According to WC, CsCl-type CaCd (remark: doubtful: it includes the strain energy of another functional's geometry) has a ΔE (vs. Pnma phase) of -48.29 meV atom⁻¹.